[DFT-LDA] wurtzite GaN co-doped with Zn (12.5% of cation sites) and Sn (12.5% of cation sites), unstressed, disorder represented by a single Ga36Zn6Sn6N48 quasirandom cell (remark: the same calculation in r2SCAN+rVV10 missed its lab check): in-plane optical dielectric constant (perpendicular to c) = 6.51, high-frequency dielectric constant parallel to the c axis = 6.81
[r2SCAN+rVV10//rev-vdW-DF2] CH2CHC* → CHCHC* + H* on Mo(321) (remark: the same calculation in rev-vdW-DF2 missed its lab check): intrinsic activation energy of the surface step, from the adsorbed reactant = 0.60 eV
[rev-vdW-DF2] HCHO on Ru(10-11) (remark: this method missed its lab check on binding energies): G_ads (harmonic), 10 Pa, 200 °C = -0.67 eV, G_ads (harmonic), 10 Pa, 300 °C = -0.40 eV, G_ads (harmonic), 10 Pa, 400 °C = -0.14 eV
[r2SCAN+rVV10] α-cristobalite SiO2(101) with 4.9 single silanols per nm², reaction O-AlCl2* + OH → O-AlCl(OH)* + Cl (ligand's substitution by a radical; following O-H* + AlCl3 → O-AlCl2* + HCl; the grafted Al is bonded to one O and one OH of the surface), 1.63 nm² cell (remark: so low a frequency is only rough): lower bound on the imaginary frequency of the transition state = 89 1/cm
[r2SCAN meta-GGA] wurtzite AlN co-doped with Zn (16.7% of cation sites) and Zr (16.7% of cation sites), unstressed, disorder represented by a single Al32Zn8Zr8N48 quasirandom cell (remark: the same calculation in r2SCAN+rVV10 missed its lab check): in-plane optical dielectric constant (perpendicular to c) = 5.21, high-frequency dielectric constant parallel to the c axis = 5.40
[HSE06 hybrid DFT] theta-alumina, oxygen–aluminum divacancy (V(O)–V(Al)), charge -2, spin 1/2, on the Al site with 4 O at a mean 1.77 Å and the O site with 3 Al at a mean 1.83 Å, about Cs symmetry, nucleus: Al with 5 O at 1.85 to 1.99 Å, with the most spin, mean of 2 alike (remark: the isotropic part lacks core polarization): principal ²⁷Al hyperfine coupling of smallest magnitude = 297 MHz, intermediate-magnitude principal value of the ²⁷Al hyperfine tensor = 297 MHz, largest-magnitude principal value of the ²⁷Al hyperfine tensor = 354 MHz
[r2SCAN+rVV10] slab model of the orthorhombic Pca21 Hf0.5Zr0.5O2 (001) surface (free-standing, 6 cation layers), polar along c, alternating Hf/Zr cation planes, 26 Å² surface cell with 4 H2O added per face, faces named after the polarization direction as cut (remark: not checked against measurements; the film left that phase as it relaxed, and what it became depends on the search): cation layer 1 effective coordination number (layers numbered from the +P face) = 6.8, cation layer 2 effective coordination number (layers numbered from the +P face) = 6.7, cation layer 3 effective coordination number (layers numbered from the +P face) = 6.7, cation layer 4 effective coordination number (layers numbered from the +P face) = 6.7, cation layer 5 effective coordination number (layers numbered from the +P face) = 6.7, cation layer 6 effective coordination number (layers numbered from the +P face) = 6.8
[ωB97M-V//ωB97X-D3(BJ)] gas-phase dissociative electron attachment e⁻ + PH2(SiMe3) → PH2⁻ + SiMe3 (remark: not checked against measurements): thermochemical threshold Eth(0 K) = 2.06 eV
[r2SCAN ΔSCF on r2SCAN+rVV10 geometries] bare m-HfO2(001) surface, surface Hf atom (bonded to 6 O; 0.9 Å below the adsorbate-free surface's top heavy atom) beside reacted MeOH (split into CH3O (on Hf) and H (on O)), coverage = 0.95/nm2 (remark: its lab check passed, but had no case like this; the surface is metastable, as it has a lower form; its calibration, in a metal, may not carry over; other products may be lower; less sure for a transition metal in a compound): EB(Hf 4f7/2) (adsorbate-free surface E_vac = 0, calibrated to one experimental line) = 22.22 eV
[r2SCAN meta-GGA] germanium-doped InP (F-43m) with a dopant concentration of 7.3×10²⁰ atoms/cm³ (3.7% of the phosphorus replaced), non-SOC calculation, ordered array of charge-neutral dopants, undoped r2SCAN+rVV10 cell parameters (remark: the same calculation in HSE06 missed its lab check; the mass is rough, as the band is strongly mixed): optical effective mass of the valence-band holes = 0.528 m0, intraband plasma frequency = 1.38 eV
[r2SCAN meta-GGA] amorphous multicomponent oxide with In, Ga and Zn cations in a mole ratio of 1:3:6, O atom (neighbours Ga at 1.88 Å (which has 3 O), Zn at 2.04 Å (4 O), Zn at 2.10 Å (4 O), Zn at 2.16 Å (5 O); 3.1 Å from the defect) at an O vacancy (charge +1; the missing O was bonded to 1 Ga and 2 Zn; nearest metals Zn at 1.7 Å, Ga at 1.7 Å, Zn at 2.3 Å, Zn at 2.6 Å and Ga at 3.3 Å) (remark: a learned potential made the glass; this form is never the stable one in HSE06): integrated s spin density within the atom's PAW sphere = 0.004 electrons, p contribution to the atom's net spin in its projector augmented-wave (PAW) sphere = 0.066 electrons
[RPBE on rescaled rev-vdW-DF2 geometries] single C_Si defect 3.1 Å beneath the Si-terminated (111) surface of C54-TiSi2, axis convention a < b < c, C relaxes away from the substitutional site (remark: the same calculation in rev-vdW-DF2 missed its lab check on pure metals; the clean surface is partly reconstructed): substitution energy of C for Si (C referenced to gas-phase CH4 minus 2 H2, Si to solid Si) = 3.95 eV, segregation energy E_seg with respect to the same type of site at a depth of 4.4 Å (negative if this site is favoured) = -0.25 eV